Calculated properties

With rev-vdW-DF2, we obtain for few-layer WSe2 (8 layers, stacked AbA/BcB/CaC/AbA/BcB/CaC/AbA/BcB) (registry given bottom first, anions in caps) (remark: not checked against measurements) a change in average atomic-site electrostatic potential from layer 7 to layer 8 (numbered from the bottom up) of -62.4 mV.

Calculations on few-layer WS2 (8 layers, stacked AbA/BcB/CaC/AbA/BcB/CaC/AbA/BcB) (registry given bottom first, anions in caps) with r2SCAN+rVV10 (remark: not checked against measurements) yield a change in average atomic-site electrostatic potential from layer 7 to layer 8 (numbered from the bottom up) of -60.6 mV and an interlayer electron transfer from layer 7 up to layer 8 of 1.79 ×10¹² cm⁻².